an adatom of Si on free-standing monolayer 1T-PtSe2 by r2SCAN+rVV10 (remark: the same atoms are lower as another defect; such values missed their lab check) → transition level ε(0/1-) measured from the VBM 1.24 eV, transition level ε(0/1-) measured down from the CBM 0.34 eV, (0/-1) charge transition level relative to the vacuum level -4.71 eV
oxygen interstitial near the heterointerface of an amorphous SiO2 film on amorphous InGaZnO4, 4.7 Å into the amorphous InGaZnO4 from interface 1, bonded to 1 In + 1 O + 1 Zn at charge +2, bonded to 1 Ga + 1 In + 1 Zn at charge -2, Fermi level at the VBM of amorphous InGaZnO4, against O2 molecules by HISS (remark: one site in one model; not checked against measurements) → E_form(q = 0) 0.98 eV
2H-MoTe2, point defect Ti_i by r2SCAN+rVV10 with HSE06 band edges (remark: a lower state may be missing) → no-phonon line energy for hole trapping by the defect in charge state +1 0.77 eV, structural relaxation energy after a defect of charge +1 captures a hole 0.06 eV, emission linewidth at 300 K for hole capture by the +1 charge state 0.14 eV
formation of [Ge(C6H4NO2)(OH)5]²⁻ from [Ge(OH)6]²⁻ and C6H5NO2 in aqueous solution with release of H2O, ligand, in any protonation state: picolinate by ωB97M-V/SMD//B3LYP-D4 with no outer waters (remark: not checked against measurements, and ωB97M-V/SMD's mean absolute error on binding constants is 9.3 log units) → log_10 K (25 °C) 6.4, standard molar Gibbs energy of reaction at 25 °C -36.4 kJ/mol
the aqueous cleavage of the In-As bond of In(OH)2(H2O)-AsH2 (a cluster model of InAs) by acid hydrolysis with H3O⁺, 2 further explicit waters, etchant at 1 mol/L, hydrolysis by LC-ωPBE-D3(BJ)/SMD//B3LYP-D4 (remark: this method missed its lab check; the metal has fewer neighbors than in many solids, so may react far more easily than its film; the metal may hold too few waters; ωB97M-V's barriers on metals are below measured ones) → Δ‡G at 25 °C (greatest increase from the reactants or any preceding local minimum) 81.9 kJ/mol, decadic logarithm of the Eyring–Polanyi rate per bond in s⁻¹ at 25 °C with etchant at 1 mol dm⁻³ -1.6
In2S3 bilayer of the α-In2Se3 type, fourfold side down over fourfold side up, going from AcBbA BcCaB to AcBbA CaAbC stacking by sliding, atomic planes listed from the bottom, A/B/C for anions and a/b/c for cations by rev-vdW-DF2 (remark: not checked against measurements; a layer's own planes slip at some shifts, so it may keep its form only by symmetry) → critical shear stress for interlayer sliding 333 MPa
Pb-substituted perovskite SrTiO3 (2 Pb on Sr sites per 8 formula units), one SQS, relaxed to zero stress, SG Pm, axes pseudocubic with a ≤ b ≤ c, single-domain state at 0 K, constant-strain by LDA (remark: the same calculation in r2SCAN+rVV10 missed its lab check; the cell is polar, so this may be a frozen ferroelectric's response; omits the quantum motion that keeps real SrTiO3 non-polar) → a-axis relative permittivity between −1 and +1 MV/cm 255, induced dipole moment per unit volume along a at 1 MV/cm 22.45 μC cm⁻², Wst (1 MV/cm, E ∥ a) 7.05 J/cm³
unsupported 6-cation-layer Hf0.5Zr0.5O2 (001) slab cleaved from the tetragonal P42/nmc phase, orientation referred to a 3.6 Å × 3.6 Å × 5.2 Å cell, cation planes alternately Hf and Zr, 1 surface O replaced 1:1 with NH per 26 Å² on each face by r2SCAN on r2SCAN+rVV10 geometries (remark: not checked against measurements; it may have no barrier to the lower form; only metastable) → surface energy σ (mean of both faces, relative to the crystal and free NH3 and H2O at 0 K) 2.1 J/m^2, relative energy (references: monoclinic P21/c bulk, free NH3 and free H2O, 0 K) 672.9 meV per cation
amorphous In-Ga-Zn-O (In:Ga:Zn = 5:1:6), 18 O atoms (those within 4 Å of the defect) at an O vacancy with one H 2.7 Å away (charge -1; as H on metal; the missing O was bonded to 1 In and 3 Zn; the metals nearest to the vacant site are Zn at 1.6 Å, Zn at 1.8 Å, In at 2.0 Å, Zn at 2.2 Å and Zn at 3.1 Å) by r²SCAN (remark: not checked against measurements; a learned potential made the glass; it may ionize in a larger cell; metals trap two of the electrons, and in HSE06 such forms are almost never as stable as charge +1; without the cell's charged background, about 0.2 eV higher per unit of positive charge) → average defect-induced change in the initial-state O 1s binding energy of the same atoms -0.05 eV
N vacancy in the near-interface region of Si3N4 on polar-face Al0.25Ga0.75N, depth 1.4 Å into Al0.25Ga0.75N from interface 1 (metal-face Al0.25Ga0.75N(0001)/Si3N4 interface), bonded to 4 Ga by TASK (remark: one site in one model; a metastable level in HSE06; the same calculation in HSE06 missed its lab check) → thermodynamic charge-state transition energy (+3/+2) from the valence band top of Al0.25Ga0.75N 0.24 eV
a-InZnO (In:Zn = 2:1), Zn atom (with a share of the trapped electrons; neighbours O at 1.95, 1.99 and 2.13 Å; nearest metal In at 2.60 Å; 3.48 Å from the defect) at interstitial H (charge -1; as a hydroxyl; nearest metals Zn at 2.4 Å, In at 2.8 Å, In at 2.9 Å, In at 3.0 Å and In at 3.1 Å) by r2SCAN ΔSCF (remark: not checked against measurements; a learned potential made the glass; metals trap two of the electrons, and in HSE06 such forms are almost never as stable as charge +1; without the cell's charged background, about 0.2 eV higher per unit of positive charge) → ΔBE(Zn 2p) relative to the Zn mean in the defect-free film 0.31 eV
pristine (100)-oriented Si0.5Ge0.5 surface with p(2×2)-ordered asymmetric dimers, one impact of a neutral 35 eV Ar atom, normal incidence, aimed 0.1 Å from the middle of the widest gap between the top atoms, path passing 0.51 Å from Ge 2.9 Å below the top and 1.52 Å from Ge 4.3 Å below the top, slab at 0 K by PBEsol on r2SCAN geometries (remark: not checked against measurements; not converged with the k-mesh; one trajectory, not a mean) → net impact-induced energy change after slab relaxation, counting departed species at rest and taking the unimpacted slab plus free projectile as zero 4.03 eV